{"formula": "Li7Ti2Al3", "sg": "P4mm", "xc": "r2SCAN", "remark": "the magnetic order is undecided", "net magnetization [μB per atom]": 0.14}
{"formula": "Sc2AsCl2", "sg": "#164", "xc": "r2SCAN", "plasma energy ħω_p (r2SCAN) [eV]": 3.18, "300 K resistivity of 8-nm-wide square nanowires calculated with the r²SCAN functional [μΩ-cm]": 34.5, "ρ_ph(77 K) from Ziman's formula with r2SCAN [μΩ-cm]": 3.84, "phonon-limited temperature coefficient of resistivity α (r2SCAN, 300 K) [% per K]": 0.38, "r2SCAN Drude scattering time τ at 300 K [fs]": 15.0, "resistivity ratio of the least conductive to the most conductive direction at the r2SCAN level": 83.52}